Simulation summary

Formula; Symmetry; Case; Method; Remark; E_surf [J/m2]
Ag1 Au1 I2; R3m, No. 160; (112̄0) slab, 9.1-Å-thick slab; revPBE; doubtful: it includes the strain energy of another functional's geometry; -0.12